Task: estimate the r²SCAN result for Na4U3MoN8 in R-3m, no. 166.
Answer: mh (∥ ab) 16 m0 and effective hole mass along the crystallographic c axis 20 m0

Task: estimate the r2SCAN+rVV10 shifted to the HSE06 gap result for C18H14Te in C2/c, no. 15.
Answer: direct absorption onset at α = 1 μm⁻¹ 3.45 eV, theoretical absorption onset relative to the band gap 0.18 eV, direct absorption onset at α = 10 μm⁻¹ 4.14 eV, direct absorption coefficient at 589 nm 0.00 per μm and theoretical maximum power conversion efficiency of a 0.5 μm thick solar cell from direct absorption 1.6 %

Q: What does r²SCAN give for BaPtGe in P213, no. 198?
A: The germanium 4p occupation number per atom is 3.3 and the centre of gravity of the occupied Ge 4p states with respect to the Fermi energy is -2.76 eV.

Task: estimate the r²SCAN result for Hf2MoZn2 in Cmmm, no. 65.
Answer: unscreened plasma frequency 4.50 eV, rms electron group velocity at EF 4.33 ×10⁵ m/s, ρλ 11.4 ×10⁻¹⁶ Ω m², plasma frequency along the direction where it is lowest 2.55 eV, maximum Drude plasma frequency 5.64 eV and resistivity–mean free path product along the best axis 7.68 ×10⁻¹⁶ Ω m²